Calculated properties

Sc5CN4 [I4/m], (001) surface by DFT (r2SCAN) => work function 4.15 eV